Q: What does r2SCAN+U shifted to the HSE06 gap give for Ba2NpMoO6 [#87]?
A: The linear absorption coefficient (direct transitions, 589 nm) is 18 per μm.